intermetallic Mg₂IrAl₃ in P6₃/mmc, No. 194, neutral iridium antisite on the aluminum site (IrAl), 36-site supercell by DFT-LDA -> average DOS within approximately ±0.4 eV of the Fermi level 0.400 states/eV per atom
Bi₃Ge₄InTe₁₀ in Pm, No. 6, neutral germanium monovacancy (VGe) (site 3 of 4), 36-site supercell by r²SCAN (remark: doubtful: the average over energy may be far from the value at the Fermi level itself, and can even change the other way) -> average DOS within approximately ±0.4 eV of the Fermi level 0.270 states/eV per atom
Nb3Ir in Pm-3n by r2SCAN+SOC -> average DOS within approximately ±0.4 eV of the Fermi level 0.682 states/eV per atom
intermetallic CaPd₂Zn₂ in P4/mbm, No. 127, platinum-on-palladium substitution (PtPd), 1/12 substitution by GGA-PBEsol -> average DOS within approximately ±0.4 eV of the Fermi level 0.332 states/eV per atom